Computed values

r²SCAN gives V5W11 (space group P4/mmm) a reflectance (450 nm) of 54 %, a reflectance (550 nm) of 54 %, a reflectance (633 nm) of 58 % and a reflectance (650 nm) of 58 %. r²SCAN gives Na16Ba6N (space group Im-3m) a net moment of 0.14 μB/atom. r²SCAN gives monoclinic BaLaN₄ (space group C2, No. 5) an interband ε2 (3 eV) of 7.0 and an interband ε2 (5 eV) of 2.5. r2SCAN+rVV10 predicts that tetragonal C₁₄H₆CoKN₂O₈ (space group I4₁/a, No. 88) has an elastic constant (C16) of 5.5 GPa. r2SCAN+rVV10 predicts that BiTeCl (space group P3m1) has a volume of 33.0 Å³/atom. r2SCAN+rVV10 predicts that C5H11CoNO7S (space group P21) has a nearest neighbours (H–O) of 0.97 Å, a nearest neighbours (N–H) of 1.02 Å, a nearest neighbours (H–C) of 1.09 Å, a nearest neighbours (C–O) of 1.25 Å, a nearest neighbours (C–S) of 1.81 Å and a nearest neighbours (Co–O) of 2.02 Å. r2SCAN+rVV10 gives triclinic C₆H₈Li₂O₁₀S₂ (space group P1̄, No. 2) an electrons per atom (filled shells, S 3p) of 1.5 and a band centre from the valence band top (filled shells, S 3p) of -7.24 eV. r2SCAN+rVV10 gives monoclinic YBi₃Se₆ (space group P2₁/m, No. 11) a nearest neighbours (Bi–Se) of 2.76 Å and a nearest neighbours (Y–Se) of 2.92 Å. r²SCAN predicts that monoclinic Cu₂GaSe₂S (space group Cc, No. 9) has a nearest neighbours (Cu–S) of 2.24 Å, a nearest neighbours (Ga–S) of 2.28 Å and a nearest neighbours (Cu–Se) of 2.37 Å. r²SCAN gives ZrAu4 (space group I4/m) an electrons per atom (filled shells, Zr 4d) of 3.2, a band centre from the Fermi level (filled shells, Zr 4d) of -3.52 eV, an electrons per atom (filled shells, Au 5d) of 9.6 and a band centre from the Fermi level (filled shells, Au 5d) of -5.37 eV. r2SCAN+rVV10 gives orthorhombic Ba₂InSb₂ (space group Cmc2₁, No. 36) a states at the Fermi level per eV per atom of its element (Ba 5d) of 0.23, a states at the Fermi level per eV per atom of its element (In 5s) of 0.26, a states at the Fermi level per eV per atom of its element (In 5p) of 0.17, a states at the Fermi level per eV per atom of its element (Sb 5s) of 0.029 and a states at the Fermi level per eV per atom of its element (Sb 5p) of 0.26. r²SCAN gives rhombohedral Ca₄ZnIn₂ (space group R3̄m, No. 166) a permittivity at 633 nm (ε1) of -0.79 and a permittivity at 633 nm (ε2) of 12. r2SCAN+rVV10 predicts that monoclinic DyHoNBr₃ (space group C2/m, No. 12) has a nearest neighbours (Ho–N) of 2.21 Å, a nearest neighbours (Dy–N) of 2.30 Å, a nearest neighbours (Ho–Br) of 2.86 Å and a nearest neighbours (Dy–Br) of 2.93 Å. r²SCAN predicts that orthorhombic Ca₂MgAsP (space group Cmc2₁, No. 36) has an electron mass (along a) of 0.18 m_e, an electron mass (along c) of 1.1 m_e and an electron mass (along b) of 1.1 m_e. r2SCAN shifted to the HSE06 gap predicts that Sr2AgF6 (space group P-1) has an onset of direct absorption at 1 per μm of 3.28 eV, a calculated onset above band gap of 0.35 eV, an onset of direct absorption at 10 per μm of 4.87 eV, a direct absorption at 589 nm of 0.00 per μm and an efficiency of an ideal solar cell 0.5 μm thick by direct absorption of 1.4 %. r²SCAN gives tetragonal FeIr₄Al₅ (space group P4/mmm, No. 123) a volume of 13.0 Å³/atom.